iridium (Fm-3m, no. 225), surface step with line direction [001] on the (110) plane, stepped (650) face without reconstruction, monolayer steps, 14.9 Å terrace width, mean of the 11-coordinate Ir atoms counting bonds up to 3.25 Å / PBEsol / outward displacement from the bulk position normal to the vicinal surface: 0.05 Å / average relative bond-length change Δd/d_bulk: -0.5 % / occupied d-band center relative to the Fermi level: -3.73 eV
titanium(III) nitride (Fm-3m, no. 225), A step, running along a close-packed direction and exposing a square microfacet, on Ti-terminated (111) terraces, unreconstructed single-layer step, vicinal (113) surface, terrace width 4.3 Å, most stable edge termination in PBEsol at mid-range chemical potentials, lowest-coordinated atom 3-fold N, excess of 1.3 N atoms per period relative to bulk plus terraces, for the 5-fold coordinated Ti atom (cutoff 2.53 Å) / PBEsol / outward displacement from the bulk position normal to the vicinal surface: -0.10 Å / average relative bond-length change Δd/d_bulk: -4.2 % / occupied d-band center relative to the Fermi level: -3.79 eV
pentatitanium trisilicide(0001) surface (P63/mcm, no. 193), Mn5Si3-type structure, 15.3 Å slab, relaxed in the 1×1 cell, cut between atomic planes 1.28 Å apart, with Ti outermost on one side and Ti and Si on the other, on the side cut with Ti and Si outermost, for the outermost Si atom / r2SCAN (remark: r2SCAN probably overstates the clean faces' magnetism) / outward displacement from the ideal bulk position: 0.00 Å / magnitude of the lateral shift from the unrelaxed bulk position: 0.03 Å / net Bader charge: -1.55 e / shortest Si-Ti interatomic distance: 2.541 Å / local magnetic moment: 0.03 μ_B
NiAl (Pm-3m), (210) surface, 15.4 Å slab, relaxed in the 1×1 cell, cut between atomic planes 0.64 Å apart, with Ni outermost on one side and Al on the other, on the side cut with Ni outermost, for the Al atom 1.74 Å below the outermost atom / r2SCAN (remark: r2SCAN probably overstates the clean faces' magnetism) / outward displacement from the ideal bulk position: 0.01 Å / magnitude of the lateral shift from the unrelaxed bulk position: 0.05 Å / net Bader charge: 1.85 e / shortest Al-Ni interatomic distance: 2.353 Å
platinum (Fm-3m, no. 225), step-edge kink (close-packed B step with triangular microfacets) on the (111) facet, non-reconstructed (13 15 7) vicinal slab, 9.7 Å kink separation, 8.0 Å terrace width, mean for 11-coordinate platinum atoms counting bonds up to 3.32 Å / PBEsol / outward displacement from the bulk position normal to the vicinal surface: 0.13 Å / average relative bond-length change Δd/d_bulk: 0.4 % / occupied d-band center relative to the Fermi level: -3.12 eV
Ni (Fm-3m), open step along [11-2] on the (111) surface, unreconstructed, one layer high, from the vicinal (243) surface with terraces 7.3 Å wide, for the Ni atom with 6 neighbours within 2.94 Å / PBEsol / outward displacement from the bulk position normal to the vicinal surface: -0.13 Å / average relative bond-length change Δd/d_bulk: -2.7 % / occupied d-band center relative to the Fermi level: -1.62 eV / local magnetic moment: 0.77 μ_B
W (Im-3m), kink in the step along [1-11] on the (110) surface, unreconstructed, from the vicinal (17 14 -5) surface with kinks 11.8 Å apart and terraces 9.2 Å wide, for the W atom with 9 neighbours within 3.28 Å / PBEsol / outward displacement from the bulk position normal to the vicinal surface: -0.13 Å / average relative bond-length change Δd/d_bulk: -1.8 % / occupied d-band center relative to the Fermi level: -2.41 eV